one-shot HSE06 on r2SCAN+rVV10 orbitals and geometries run on a free-standing (001) film of 6 cation layers cut from α-PbO2-type (Pbcn) TiO2, indexed on a 4.5 × 5.5 × 4.9 Å cell, 2×1 cell, with 2 HF taken up on each face per 50 Å² cell (remark: this method missed its lab check; sensitive to the arrangement of H; the k-mesh can miss a band edge) finished: ionization energy from the bulk VBM averaged over both surfaces = 8.68 eV
r2SCAN+rVV10 run on unsupported 8-cation-layer (011) slab cleaved from ferroelectric o-Hf0.5Zr0.5O2 (Pca21), unpassivated surfaces, -3% equibiaxial strain, polar direction c, Hf and Zr ordered in alternate layers (remark: not checked against measurements; it may have no barrier to the lower form; only metastable; the k-mesh can miss a band edge) finished: IE (positive polar face) = 5.07 eV, VBM depth below the vacuum level of the negative polar face = 6.52 eV, electron affinity (EA) on the face with positive polarisation charge = 3.23 eV, P− surface electron affinity = 4.68 eV, computed energy gap (counting any surface states) = 1.84 eV
r2SCAN+rVV10 run on 6-cation-layer rutile (P42/mnm) SnO2(110) slab in vacuum, dopants in the second cation layer: 1 Ge for Sn in a bare 2×1 cell of 43 Å² (remark: not checked against measurements; the k-mesh can miss a band edge) finished: ionization potential (IP) at the face nearest the dopants = 7.84 eV, VBM depth below the far-side vacuum level = 7.76 eV, electron affinity (E_vac − E_C), near-dopant face = 6.54 eV, electron affinity E_ea of the film face away from the dopants = 6.45 eV, computed energy gap (counting any surface states) = 1.30 eV
r2SCAN+rVV10 run on a free-standing (001) film of 6 cation layers cut from monoclinic (P21/c) HfO2, 2×1 cell, bare, doped with 1 Ba for Hf and 1 O vacancy per 53 Å² cell, dopants in the middle layers (remark: not checked against measurements; the k-mesh can miss a band edge) finished: ionisation energy on the higher-vacuum-level side = 7.39 eV, ionization potential (IP) at the face with the lower vacuum level = 7.28 eV, electron affinity of the surface with the higher vacuum level = 3.31 eV, E_vac − E_CBM on the side where the vacuum level is lower = 3.20 eV, computed energy gap (counting any surface states) = 4.08 eV
r2SCAN+rVV10 run on unsupported 6-cation-layer (111) slab cleaved from ferroelectric o-Hf0.5Zr0.5O2 (Pca21), polar axis c, Hf and Zr in alternate planes, with 1 × (OH⁻ added on the positive face and H⁺ added on the negative face), doped with 2 Y for Hf and 1 O vacancy per 45 Å² cell, dopants in the outermost cation layer at the polarization's positive face (remark: not checked against measurements; includes a lasting rearrangement of the host; sensitive to the arrangement of H; the k-mesh can miss a band edge) finished: IE (positive polar face) = 6.01 eV, VBM depth below the vacuum level of the negative polar face = 6.28 eV, electron affinity (EA) on the face with positive polarisation charge = 1.61 eV, P− surface electron affinity = 1.88 eV, computed energy gap (counting any surface states) = 4.40 eV
r2SCAN+rVV10 run on a free-standing (100) film of 6 cation layers cut from polar orthorhombic (Pca21) Hf0.5Zr0.5O2, polar axis c, Hf and Zr in alternate planes, 1×2 cell, bare, doped with 2 In for Hf and 1 O vacancy per 51 Å² cell, dopants in the outermost cation layer at the face with the lower vacuum level before doping (remark: not checked against measurements; the doped film is only metastable; the k-mesh can miss a band edge) finished: ionization energy of the face with the higher pre-doping vacuum level = 7.59 eV, ionisation energy at the face with the lower vacuum level before doping = 7.23 eV, electron affinity at the face with the higher pre-doping vacuum level = 4.77 eV, EA of the face with the lower vacuum level before doping = 4.41 eV, computed energy gap (counting any surface states) = 2.82 eV
one-shot HSE06 on r2SCAN+rVV10 orbitals and geometries run on unsupported 6-cation-layer (001) slab cleaved from ferroelectric o-Hf0.5Zr0.5O2 (Pca21), polar axis c, Hf and Zr in alternating planes, 1×2 cell, with 2 OH⁻ on the positive face and 2 H⁺ on the negative face, doped with 1 Ca for Hf and 1 O vacancy per 53 Å² cell, dopants in the middle layers (remark: not checked against measurements; sensitive to the arrangement of H; the k-mesh can miss a band edge) finished: IE (positive polar face) = 7.26 eV, VBM depth below the vacuum level of the negative polar face = 6.71 eV, electron affinity (EA) on the face with positive polarisation charge = 2.03 eV, P− surface electron affinity = 1.47 eV, computed energy gap (counting any surface states) = 5.24 eV
HSE06 on r2SCAN+rVV10 geometries run on T-phase (P42/nmc) HfO2 (112) film with 7 layers of metal ions and vacuum on both sides, indexed with a = 3.6 Å, b = 3.6 Å, c = 5.2 Å, no adsorbates (remark: not checked against measurements; the k-mesh can miss a band edge) finished: ionization energy averaged over both surfaces = 7.37 eV, χ (mean of both faces) = 1.90 eV
one-shot HSE06 on r2SCAN+rVV10 orbitals and geometries run on unsupported 6-cation-layer (111) slab cleaved from ferroelectric o-HfO2 (Pca21), polar axis c, with 1 × (OH⁻ added on the positive face and H⁺ added on the negative face), doped with 1 La for Hf and 1 interstitial H per 45 Å² cell, dopants in the outermost cation layer at the polarization's negative face (remark: not checked against measurements; sensitive to the arrangement of H; the k-mesh can miss a band edge) finished: IE (positive polar face) = 7.29 eV, VBM depth below the vacuum level of the negative polar face = 5.81 eV, electron affinity (EA) on the face with positive polarisation charge = 2.20 eV, P− surface electron affinity = 0.72 eV, computed energy gap (counting any surface states) = 5.09 eV
r2SCAN+rVV10 run on a free-standing (001) film of 6 cation layers cut from antipolar orthorhombic (Pbca) HfO2, indexed on a 10.0 × 5.2 × 5.0 Å cell, bare, doped with 2 Gd for Hf and 1 O vacancy per 52 Å² cell, dopants in the second cation layer (remark: not checked against measurements; includes a move of the O vacancy to the surface; the k-mesh can miss a band edge; 4f levels left out) finished: ionization potential (IP) at the face nearest the dopants = 7.04 eV, VBM depth below the far-side vacuum level = 7.03 eV, electron affinity (E_vac − E_C), near-dopant face = 3.48 eV, electron affinity E_ea of the film face away from the dopants = 3.47 eV, computed energy gap (counting any surface states) = 3.56 eV
one-shot HSE06 on r2SCAN+rVV10 orbitals and geometries run on substrate-free ZrO2 film 6 cation layers thick, cut parallel to the (-111) plane of the monoclinic P21/c crystal, bare, defects per 44 Å²: 2 Nd on Zr and 1 V_O, dopant position: middle layers (remark: not checked against measurements; the k-mesh can miss a band edge; 4f levels left out) finished: ionisation energy on the higher-vacuum-level side = 7.57 eV, ionization potential (IP) at the face with the lower vacuum level = 7.29 eV, electron affinity of the surface with the higher vacuum level = 2.82 eV, E_vac − E_CBM on the side where the vacuum level is lower = 2.53 eV, computed energy gap (counting any surface states) = 4.75 eV
one-shot HSE06 on r2SCAN+rVV10 orbitals and geometries run on T-phase (P42/nmc) Hf0.5Zr0.5O2 (101) film with 6 layers of metal ions and vacuum on both sides, orientation referred to a 3.6 × 3.6 × 5.2 Å cell, alternate Hf and Zr planes, clean slab, 2 Nd replacing Hf and 1 O vacancy per 45 Å² lateral cell, dopants at the surface cation layer (remark: not checked against measurements; the doped film is only metastable; the k-mesh can miss a band edge; 4f levels left out) finished: ionization potential (IP) at the face nearest the dopants = 7.61 eV, VBM depth below the far-side vacuum level = 7.89 eV, electron affinity (E_vac − E_C), near-dopant face = 2.05 eV, electron affinity E_ea of the film face away from the dopants = 2.33 eV, computed energy gap (counting any surface states) = 5.56 eV